Cu₃B₆O₁₂·H₂O (Fdd2, orthorhombic) / HSE / calculated minimum direct energy gap: 3.95 eV
ZrHfSc₁₄ (Amm2, orthorhombic) / r²SCAN / Js: 0.23 T / electron spin polarisation at εF: -8 %